DFT results

- aminated monoclinic HfO2(001), with 3.8 bridging NH2 and 3.8 bridging OH per nm², reaction N-H* + Hf(NMe2)4 → N-Hf(NMe2)3* + HNMe2 (Hf(NMe2)4 = tetrakis(dimethylamido)hafnium), 1.06 nm² cell, gas at 10 Pa: transition-state theory on r²SCAN+rVV10 (remark: this method missed its lab check on sticking probabilities; crowded by its periodic images; the slab has a lower form; with estimated vibrations) log10(r$_{net}$ / s⁻¹) per site at 150 °C, competing reactions neglected 4.0, log10(r$_{net}$ / s⁻¹) per site at 250 °C, competing reactions neglected 2.6, log10(r$_{net}$ / s⁻¹) per site at 350 °C, competing reactions neglected 1.2, log10(r$_{net}$ / s⁻¹) per site at 450 °C, competing reactions neglected 0.2
- clean Ru(0001) surface, reaction Rh(acac)3 → Rh(acac)2* + acac* (Rh(acac)3 = tris(acetylacetonato)rhodium), 1.57 nm² cell, gas at 10 Pa: transition-state theory on rev-vdW-DF2//r²SCAN+rVV10 (remark: this method missed its lab check on sticking probabilities; crowded by its periodic images; from a constrained structure, not a true saddle; the adsorbed molecule has a nearly broken bond; the product can fall back, so it assumes a further step that takes 1 s; with estimated vibrations) log10(r$_{net}$ / s⁻¹) per site at 150 °C, competing reactions neglected 2.2, log10(r$_{net}$ / s⁻¹) per site at 250 °C, competing reactions neglected 2.5, log10(r$_{net}$ / s⁻¹) per site at 350 °C, competing reactions neglected 2.2, log10(r$_{net}$ / s⁻¹) per site at 450 °C, competing reactions neglected 2.0
- amorphous Si3N4 with 4.3 NH2 and 4.3 NH per nm², carrying the product of N-H* + Ru(acac)2(CO)2 → N-Ru(acac)(CO)2* + Hacac, reaction Ru(acac)(CO)2* + H2 → RuH(CO)2* + Hacac, 2.33 nm² cell, gas at 10 Pa: transition-state theory on optB88-vdW//r²SCAN+rVV10 (remark: not checked against measurements; its edge-sharing tetrahedra may be unusually reactive; one patch of a glass that a learned potential made; the precursor's own reaction is doubtful; the slab has a lower form) log10(r$_{net}$ / s⁻¹) per site at 150 °C, competing reactions neglected -5.7, log10(r$_{net}$ / s⁻¹) per site at 250 °C, competing reactions neglected -4.2, log10(r$_{net}$ / s⁻¹) per site at 350 °C, competing reactions neglected -3.2, log10(r$_{net}$ / s⁻¹) per site at 450 °C, competing reactions neglected -2.4
- methylated amorphous SiO$_2$ with 2.8 × 10¹⁴ Si-CH$_3$/cm² and 1.4 × 10¹⁴ OH/cm² (SiOCH model), reaction O-H* + Cu(dmap)2 → O-Cu(dmap)* + Hdmap (Cu(dmap)2 = bis(1-dimethylamino-2-propoxo)copper), 1.45 nm² cell, gas at 10 Pa: transition-state theory on rev-vdW-DF2//r²SCAN+rVV10 (remark: this method missed its lab check on sticking probabilities; one patch of a glass that a learned potential made; the slab may have a lower form) log10(r$_{net}$ / s⁻¹) per site at 150 °C, competing reactions neglected 3.7, log10(r$_{net}$ / s⁻¹) per site at 250 °C, competing reactions neglected 3.7, log10(r$_{net}$ / s⁻¹) per site at 350 °C, competing reactions neglected 3.2, log10(r$_{net}$ / s⁻¹) per site at 450 °C, competing reactions neglected 2.5
- Si(100)-(2×1), with one OH and one H on each dimer, and every OH on the same side of the row, reaction Si-H* + Ru(dmbd)(CO)3 → Si-Ru(CO)3(dmbd·H)* (Ru(dmbd)(CO)3 = tricarbonyl(2,3-dimethylbutadiene)ruthenium), 1.18 nm² cell, gas at 10 Pa: transition-state theory on HSE06-D3(BJ)//r²SCAN+rVV10 (remark: r2SCAN+rVV10 missed its lab check on sticking probabilities; the product can fall back, so it assumes a further step that takes 1 s; the saddle may be that of another motion; with estimated vibrations) log10(r$_{net}$ / s⁻¹) per site at 150 °C, competing reactions neglected -10.6, log10(r$_{net}$ / s⁻¹) per site at 250 °C, competing reactions neglected -10.6, log10(r$_{net}$ / s⁻¹) per site at 350 °C, competing reactions neglected -11.3, log10(r$_{net}$ / s⁻¹) per site at 450 °C, competing reactions neglected -11.8
- bare Mo(110), reaction Ru(tmm)(CO)3 → Ru(tmm)(CO)3* (between the inhibitors; Ru(tmm)(CO)3 = tricarbonyl(trimethylenemethane)ruthenium) at a full inhibitor layer of bis(dimethylamino)dimethylsilane (bound by SiMe2(NMe2)2 → SiC6H17N2* + ½ H2; 2.0 per nm²), 1.54 nm² cell, gas at 10 Pa: transition-state theory on r²SCAN+rVV10 (remark: not checked against measurements; from a constrained structure, not a true saddle; the inhibitors move aside, over an unknown barrier; the top may be a constrained point on the way into the layer; with estimated vibrations) log10(r$_{net}$ / s⁻¹) per site at 150 °C, competing reactions neglected 1.0, log10(r$_{net}$ / s⁻¹) per site at 250 °C, competing reactions neglected 0.4, log10(r$_{net}$ / s⁻¹) per site at 350 °C, competing reactions neglected -0.1
- bare (100) face of TiN, reaction InMe3 → InMe2* + Me* (InMe3 = trimethylindium) at a full inhibitor layer of butanethiol (bound by BuSH → C4H9S* + ½ H2; 5.6 per nm²), less one molecule per cell,, 1.78 nm² cell, gas at 10 Pa: transition-state theory on r²SCAN+rVV10 (remark: not checked against measurements; from a constrained structure, not a true saddle; its electronic state is in doubt; other bonds change too; the inhibitors move aside, over an unknown barrier; the product can fall back, so it assumes a further step that takes 1 s; the reference layer relaxed to a lower form; the top may be a constrained point on the way into the layer; with estimated vibrations) log10(r$_{net}$ / s⁻¹) per site at 150 °C, competing reactions neglected -14.0, log10(r$_{net}$ / s⁻¹) per site at 250 °C, competing reactions neglected -14.1, log10(r$_{net}$ / s⁻¹) per site at 350 °C, competing reactions neglected -14.1
- clean W(110) surface, reaction C11H26NSi* + H2O → C11H27NSi + OH* at a full inhibitor layer of (dimethylamino)dimethyl(octyl)silane (bound by SiMe2(nOct)(NMe2) → SiC11H26N* + CH3*; 1.3 per nm²), 1.48 nm² cell, gas at 10 Pa: transition-state theory on optB88-vdW//r²SCAN+rVV10 (remark: r2SCAN+rVV10 missed its lab check on layers' densities and losses; crowded by its periodic images; its electronic state is in doubt; the adsorbed product is no minimum; the loss may only thin the layer; the products lie above the transition state; with estimated vibrations) log10(r$_{net}$ / s⁻¹) per site at 150 °C, competing reactions neglected -20.2, log10(r$_{net}$ / s⁻¹) per site at 250 °C, competing reactions neglected -12.2, log10(r$_{net}$ / s⁻¹) per site at 350 °C, competing reactions neglected -6.9, log10(r$_{net}$ / s⁻¹) per site at 450 °C, competing reactions neglected -3.0
- clean Cu(100) surface, reaction [C6H5N]H* + Hf(NMe2)4 → [C6H5N]Hf(NMe2)3* + HNMe2 (Hf(NMe2)4 = tetrakis(dimethylamido)hafnium) at a full inhibitor layer of aniline (bound by aniline → C6H6N* + ½ H2; 3.9 per nm²), less one molecule per cell,, 1.01 nm² cell, gas at 10 Pa: transition-state theory on r²SCAN+rVV10 (remark: not checked against measurements; with estimated vibrations) log10(r$_{net}$ / s⁻¹) per site at 150 °C, competing reactions neglected -9.1, log10(r$_{net}$ / s⁻¹) per site at 250 °C, competing reactions neglected -8.4, log10(r$_{net}$ / s⁻¹) per site at 350 °C, competing reactions neglected -7.9
- amorphous Al$_2$O$_3$ with 7.2 OH per nm² after the reaction O-H* + Mo(PhEt)2 → O-Mo(PhEt)(PhEt·H)*, reaction Mo(PhEt)(PhEt·H)* + H2 → Mo(PhEt·H)(H2)* + PhEt, 2.22 nm² cell, gas at 10 Pa: transition-state theory on r²SCAN+rVV10 (remark: not checked against measurements; a lower path may exist; one patch of a glass that a learned potential made; the adsorbed product is no minimum; the slab has a lower form; with estimated vibrations) log10(r$_{net}$ / s⁻¹) per site at 150 °C, competing reactions neglected -17.1, log10(r$_{net}$ / s⁻¹) per site at 250 °C, competing reactions neglected -12.2, log10(r$_{net}$ / s⁻¹) per site at 350 °C, competing reactions neglected -8.9, log10(r$_{net}$ / s⁻¹) per site at 450 °C, competing reactions neglected -6.5
- amorphous Si2N2O with 1.7 NH2, 3.4 OH and 3.4 NH per nm², reaction N-H* + Ru(dmbd)(CO)3 → N-Ru(CO)3(dmbd·H)* (Ru(dmbd)(CO)3 = tricarbonyl(2,3-dimethylbutadiene)ruthenium), 1.18 nm² cell, gas at 10 Pa: transition-state theory on ωB97M-V//r²SCAN+rVV10 (remark: r2SCAN+rVV10 missed its lab check on sticking probabilities; a lower path may exist; its edge-sharing tetrahedra may be unusually reactive; one patch of a glass that a learned potential made; the product can fall back, so it assumes a further step that takes 1 s; the slab has a lower form; with estimated vibrations) log10(r$_{net}$ / s⁻¹) per site at 150 °C, competing reactions neglected -23.4, log10(r$_{net}$ / s⁻¹) per site at 250 °C, competing reactions neglected -21.7, log10(r$_{net}$ / s⁻¹) per site at 350 °C, competing reactions neglected -20.6, log10(r$_{net}$ / s⁻¹) per site at 450 °C, competing reactions neglected -19.7